DFT results

compound	space group	theory	result
V2AlZn5	C222	DFT (PBEsol)	theoretical density 6.680 g/cc; average nearest-neighbour interatomic distance 2.651 Å; unit cell dimension a 5.307 Å; unit-cell edge length b 8.045 Å; unit-cell edge length c 5.307 Å; average distance between Al and its 12 nearest neighbours 2.719 Å
Hf3SnO8	No. 121	DFT (r2SCAN)	theoretical density 9.651 g/cc; average nearest-neighbour interatomic distance 2.029 Å; unit cell dimension a 5.066 Å; unit-cell edge length c 10.49 Å; average distance between Hf and its 4 nearest neighbours 2.082 Å; average distance between Sn and its 4 nearest neighbours 1.976 Å